compound, space group, theory, shear modulus [GPa], Young's modulus E [GPa]
rubidium aluminum tin arsenide RbAl3SnAs4, "P3m1, #156", r²SCAN+rVV10, 29, 72
nickel ruthenium oxide Ni23RuO24, "P-3m1, #164", r²SCAN+U, 103, 267
Sr5Nb2O10, C2, r²SCAN+rVV10, 51, 132
Cs2AgAsTe4, "Fddd, #70", r²SCAN+rVV10, 4, 11